Calculated properties

formula, system, method, remark, result
unsupported 8-cation-layer (011) slab cleaved from ferroelectric o-Hf0.5Zr0.5O2 (Pca21), "polar axis c, Hf and Zr in alternate planes, at +1.5% biaxial strain, bare, faces named by its polarization as cut", LDA on r2SCAN+rVV10 geometries, "not checked against measurements; the film left that phase as it relaxed, and what it became depends on the search", "slab excess energy over the equally strained bulk, divided by the combined area of both faces 1.532 J m-2; formation energy from unstrained monoclinic (P21/c) bulk 542.3 meV per cation; vacuum level difference between the polar faces (positive minus negative) 0.01 eV"
a free-standing (001) film of 6 cation layers cut from polar orthorhombic (Pca21) ZrO2, "polar axis c, with 1 NH3 taken up on each face per 27 Å² cell, faces named by its polarization as cut", LDA on r2SCAN+rVV10 geometries, "not checked against measurements; the film left that phase as it relaxed, and what it became depends on the search", "slab energy in excess of the bulk crystal and free NH3 at 0 K, divided by the total area of both surfaces 0.666 J m-2; energy with respect to the bulk monoclinic (P21/c) phase and isolated NH3 at 0 K 225.0 meV per cation"
unsupported 8-cation-layer (011) slab cleaved from ferroelectric o-HfO2 (Pca21), "bulk polarization along c, 1×2 supercell, F⁻ bound to the positive termination and F in place of O on the negative one, 1 of each per 74 Å² cell", r2SCAN on r2SCAN+rVV10 geometries, not checked against measurements; includes the effect of the field from its faces' net charge, "area-normalized excess energy ΔE/2A (average of both faces, relative to the crystal and free HF and H2O at 0 K) 1.378 J m-2; energy with respect to the bulk monoclinic (P21/c) phase and isolated HF and H2O molecules at 0 K 461.1 meV per cation"